Simulation summary

monoclinic Mn-Co-Fe compound MnCoFe₂ (#12) was studied in r2SCAN, where its D(E) averaged from about 0.2 eV below to about 0.2 eV above E_F equals 0.908 states/eV per atom, its mean Fermi speed equals 2.670 10⁵ m/s, its spin polarisation of the electronic states near the Fermi level equals -42.95 % and its maximum site-projected spin moment equals 3.060 μ_B.
Within SCAN, rhombohedral GePb₄C₅ (#160) is found to have a D(E) averaged from about 0.2 eV below to about 0.2 eV above E_F of 0.246 states/eV per atom.
orthorhombic Cu₂FeSiTe₄ (#42) was studied in PBEsol, where its maximum site-projected spin moment equals 2.767 μ_B.
orthorhombic Pd₂GeAl (#21) was studied in LDA, where its D(E) averaged from about 0.2 eV below to about 0.2 eV above E_F equals 0.453 states/eV per atom and its mean Fermi speed equals 5.893 10⁵ m/s.
orthorhombic Ta-W-Mo compound TaW₃Mo₂ (#38) was studied in PET-OMat-S (machine-learned potential), where its atomic volume equals 16.3 Å³/atom.
Within PET-MAD-S 1.6 (machine-learned potential), Ge2Bi2Te5 (Cm) (+0.75% uniaxial strain along [100]) is found to have an E_strain of 0.256 meV atom⁻¹ and a uniaxial stress (tension positive) of 0.329 GPa.
trigonal ordered PtS₁.₅Se₀.₅ (#156) was studied in PBE+D3(BJ), where its atomic volume equals 19.1 Å³/atom.
hexagonal Co-Ag compound CoAg (#187) was studied in WC, where its net magnetization equals 0.85 μB/atom.
tetragonal Ba₂SnPbO₆ (barium tin lead oxide) (#87) was studied in SevenNet-l3i5 (machine-learned potential), where its atomic volume equals 15.6 Å³/atom.
In3GaO6 (R3) was studied in PBE, where its atomic volume equals 12.3 Å³/atom.
tetragonal Pd-Pt-Ni compound PdPtNi₂ (#99) was studied in PBE, where its atomic volume equals 13.3 Å³/atom.
Within PBE+U, monoclinic MgMnGeO₅ (#15) is found to have an atomic volume of 11.0 Å³/atom.
trigonal HfSSe (#156) (+3% biaxial strain in the (0001) plane) was studied in r2SCAN+D3(BJ), where its E_strain equals 20.20 meV atom⁻¹ and its average in-plane normal stress (+ tensile, − compressive) equals 4.440 GPa.
Within PBE, triclinic copper tungstate (#2) (-1.5% biaxial strain in the (010) plane) is found to have a net magnetization of 0.17 μB/atom.
rutile niobium dioxide was studied in r2SCAN, where its D(E) averaged from about 0.2 eV below to about 0.2 eV above E_F equals 0.475 states/eV per atom.
Co2Pd (P-6m2) was studied in EAM (force field), where its atomic volume equals 12.6 Å³/atom.